Calculated properties

calcium zirconium phosphide CaZrP2, film, in (11-20) orientation,, thickness: approx. 9 Å, indexing: ordered cell, substitution: Ba for outermost Ca by HSE12s+SOC → ionization potential 3.16 eV
Rh2O3(II)-type Ga2O3, (010) surface, 10.0-Å-thick slab by GGA-PBEsol → ionization potential 6.74 eV
rhombohedral scandium indium selenide ScInSe2 (R-3m), (11-20) surface, 5.8-Å-thick slab by HSE → ionization potential 4.55 eV
monoclinic ordered In0.8Ga0.2As0.6Sb0.4 (Cm), (010) surface, 8.7-Å-thick slab by N12-SX → ionization potential 4.94 eV
Zn2NBr (Pna21), (100) surface, 15.5 Å film by HSE → ionization potential 6.33 eV
MgCdSSe (P3m1), (11-20) surface, 4.2 Å film by GGA-PBEsol → ionization potential 6.32 eV
MgBe2P2 (P-3m1), (11-20) surface, 7.3 Å film by WC → ionization potential 5.16 eV
ScSbSeTe2, freestanding sheet by GGA-PBEsol → ionization potential 5.20 eV
monoclinic cesium palladium bromide CsPdBr3 (C2/c), (110) surface, 19.0-Å-thick slab by r²SCAN → ionization potential 5.33 eV
tetragonal strontium gallium niobium oxide Sr2GaNbO6 (I4/m), (100) surface, 5.5-Å-thick slab by GGA-PBEsol → ionization potential 5.03 eV
monoclinic CaInO2Cl (C2/m), (100) surface, 10.8-Å-thick slab by HISS → ionization potential 7.80 eV
Y3ScC2Se2 (P3m1), (11-20) surface, 9.1 Å film by r²SCAN+D3(BJ)-ATM → ionization potential 3.93 eV
NiGeO3 (R-3), (0001) surface, 4.5 Å film by GGA-PBEsol → ionization potential 5.43 eV
rhombohedral InAl3BAs5 (R3m), (11-20) surface, 3.9-Å-thick slab by DFT-LDA → ionization potential 5.52 eV
CdHgS2, (100) film, about 10 Å thick ({110} on the underlying cubic axes), with Se for the outermost S by DFT-LDA → ionization potential 5.51 eV
monoclinic rubidium zinc indium arsenide RbZnInAs2 (C2/m), (100) surface, 13.5-Å-thick slab by r²SCAN → ionization potential 3.82 eV
barium gold antimonide Ba2AuSb, film, in (110) orientation,, thickness: approx. 12 Å, indexing: ordered cell, substitution: Bi for outermost Sb by PBEsol+D3 → ionization potential 3.05 eV
monoclinic magnesium zinc oxide MgZn5O6 (C2/m), (100) surface, 19.1-Å-thick slab by r²SCAN → ionization potential 5.19 eV
Tl2ZrBr6 (C2/m), (110) surface, 11.9 Å film by HSE (remark: doubtful: the cells may differ in a second way, such as a distortion that only some of them made, so their differences needn't come from the stated change) → ionization potential 7.47 eV
trigonal Al2B2P3As (P3m1), (11-20) surface, 3.5-Å-thick slab by PBEsol+D3 → ionization potential 5.25 eV
KTlSe3 (Cmc21), (110) surface, 12.0 Å film by WC → ionization potential 4.52 eV
monoclinic Y2O3 (C2/m), (001) surface, 22.5 Å film by HSE → ionization potential 3.17 eV
tetragonal beryllium cadmium tin arsenide BeCdSn2As4 (I-4), (100) surface, 11.6-Å-thick slab by r²SCAN+rVV10 → ionization potential 4.92 eV
AuAlClBr3, freestanding sheet by TASK (remark: doubtful) → ionization potential 7.09 eV